Simulation summary

- HgZn₄S₃Te₂ (space group #44): TASK effective mass of electrons 0.19 m_e
- LiZrRuP (space group #216): SCAN+rVV10 effective mass of electrons 0.70 m_e
- NaLaRuH6 (space group F-43m): DFT (LDA) effective mass of electrons 0.69 m_e
- Sc4AlN5 (space group I4/m): DFT-r2SCAN (remark: doubtful) effective mass of electrons 0.30 m_e
- Ag₄Cd₂Si₂SeS₇ (space group #6): AM05 effective mass of electrons 0.18 m_e
- MgLi₂SnSe₄ (space group #82): DFT-PBEsol effective mass of electrons 0.28 m_e
- Mg₃ZnGe₄O₁₂ (space group #5): DFT-PBEsol effective mass of electrons 0.32 m_e
- Li₂BaSe₂ (space group #164): TASK effective mass of electrons 0.65 m_e
- TaNb₂N₅ (space group #36): DFT-r2SCAN effective mass of electrons 0.45 m_e
- ZrPtS3Se (space group Cm): TM effective mass of electrons 0.48 m_e
- In3ScO6 (space group R-3): DFT-PBEsol effective mass of electrons 0.25 m_e
- Lu₂O₂Te (space group #164): DFT-PBEsol (remark: doubtful: the gap is so narrow that the bands may be inverted) effective mass of electrons 0.34 m_e
- RbKAu2SeS (space group Amm2): DFT-PBEsol effective mass of electrons 0.38 m_e
- Na₂TlCl₃ (space group #71): AK13 effective mass of electrons 1.31 m_e
- AgBC4P4 (space group P-43m): MS0 effective mass of electrons 1.98 m_e
- GaAl3B2P6 (space group P3m1): DFT-r2SCAN effective mass of electrons 0.28 m_e